crystal & symmetry & functional & remark & result \\
\hline
La4Ni2N & C2/m & r2SCAN & - & C11 62.3 GPa; C12 37.2 GPa; C13 34.6 GPa; C22 81.7 GPa; C23 52.8 GPa; C33 93.2 GPa \\
intermetallic Sc$_{5}$MgCu$_{6}$ & Immm, no. 71 & r2SCAN & - & C44 49.3 GPa; C55 32.0 GPa; C66 49.2 GPa \\
intermetallic Fe$_{2}$Al & P$\bar{3}$m1, no. 164 & r2SCAN & - & C11 300 GPa; C12 98.4 GPa; C13 56.6 GPa; C33 372 GPa; C44 76.9 GPa; C14 -52.6 GPa \\
C$_{12}$H$_{12}$Br$_{2}$CdN$_{2}$ & C2/c, no. 15 & r²SCAN+rVV10 & - & C44 7.8 GPa; C55 13.1 GPa; C66 7.4 GPa; C15 6.4 GPa; C25 0.5 GPa; C35 4.8 GPa \\
CaGe$_{3}$Se$_{4}$ & Pm, no. 6 & r2SCAN & - & C44 11.8 GPa; C55 8.0 GPa; C66 40.9 GPa; C15 5.1 GPa; C25 2.1 GPa; C35 -3.7 GPa \\
Sr4Ca3Zn2 & C2/m & r2SCAN & - & C11 25.0 GPa; C12 12.0 GPa; C13 13.4 GPa; C22 26.7 GPa; C23 11.4 GPa; C33 27.7 GPa \\
TlMo$_{2}$O$_{2}$Cl$_{7}$ & P$\bar{1}$, no. 2 & r²SCAN+U+rVV10 & - & C24 -4.4 GPa; C25 -2.8 GPa; C26 -0.9 GPa; C34 -1.3 GPa; C35 1.6 GPa; C36 2.5 GPa \\
La$_{3}$Ag$_{4}$Si$_{2}$ (lanthanum silver silicide) & C2/m, no. 12 & r2SCAN & - & C44 35.4 GPa; C55 33.2 GPa; C66 33.6 GPa; C15 -12.4 GPa; C25 -5.3 GPa; C35 -12.7 GPa \\
intermetallic CrCo$_{6}$Ga$_{5}$ & Cmmm, no. 65 & r2SCAN & - & C11 336 GPa; C12 64.2 GPa; C13 143 GPa; C22 335 GPa; C23 136 GPa; C33 288 GPa \\
Ca2Rh4ZnSn3 & P-4m2 & r2SCAN & - & C11 135 GPa; C12 75.1 GPa; C13 101 GPa; C33 143 GPa; C44 24.0 GPa; C66 34.1 GPa \\
La2Bi2O7 & P21 & r2SCAN & - & C46 5.1 GPa \\
ErRh2B2C & I4/mmm & r2SCAN & - & C11 296 GPa; C12 186 GPa; C13 172 GPa; C33 312 GPa; C44 22.4 GPa; C66 152 GPa \\
VMoO2 & Pc & r²SCAN+U & - & C44 76.5 GPa; C55 64.6 GPa; C66 50.2 GPa; C15 61.6 GPa; C25 2.7 GPa; C35 -5.7 GPa \\
intermetallic V$_{7}$Al$_{45}$ & C2/m, no. 12 & r2SCAN & - & C46 -5.1 GPa \\
BaAg$_{2}$GeTe$_{3}$S & P1, no. 1 & r²SCAN+rVV10 & - & C11 49.5 GPa; C12 26.0 GPa; C13 16.4 GPa; C22 45.9 GPa; C23 26.7 GPa; C33 47.0 GPa \\
Mg2Pd6BP & P-1 & r2SCAN & - & C45 2.2 GPa; C46 -3.0 GPa; C56 -12.7 GPa \\
Zr2NbRu3 & Cmmm & r2SCAN & - & C44 68.7 GPa; C55 67.9 GPa; C66 85.7 GPa \\
Ca$_{3}$Si$_{5}$ (calcium silicide) & P$\bar{6}$2m, no. 189 & r2SCAN & - & C11 117 GPa; C12 22.0 GPa; C13 25.8 GPa; C33 102 GPa; C44 37.8 GPa \\
LaCoAl$_{4}$Si$_{2}$ (lanthanum cobalt aluminum silicide) & P4/mmm, no. 123 & r2SCAN & - & C11 202 GPa; C12 57.7 GPa; C13 56.7 GPa; C33 196 GPa; C44 74.5 GPa; C66 59.1 GPa \\
BiCuW$_{2}$O$_{8}$ (bismuth copper tungsten oxide) & P$\bar{1}$, no. 2 & r2SCAN & - & C24 2.2 GPa; C25 9.9 GPa; C26 -38.6 GPa; C34 8.5 GPa; C35 -13.9 GPa; C36 -20.3 GPa \\
Ca$_{2}$InVO$_{6}$ (calcium indium vanadium oxide) & P2$_{1}$/c, no. 14 & r2SCAN & - & C11 263 GPa; C12 130 GPa; C13 105 GPa; C22 287 GPa; C23 107 GPa; C33 290 GPa \\
intermetallic YNb$_{2}$Mn$_{9}$ & C2/m, no. 12 & r2SCAN & - & C44 62.4 GPa; C55 75.2 GPa; C66 76.4 GPa; C15 -1.8 GPa; C25 -4.9 GPa; C35 -6.9 GPa \\
DyPt8P2 & C2/m & r2SCAN & - & C11 256 GPa; C12 180 GPa; C13 166 GPa; C22 263 GPa; C23 159 GPa; C33 248 GPa \\
Zn3SnF8 & Cm & r2SCAN & elastically unstable & C11 66.0 GPa; C12 26.5 GPa; C13 22.9 GPa; C22 78.6 GPa; C23 8.4 GPa; C33 30.5 GPa \\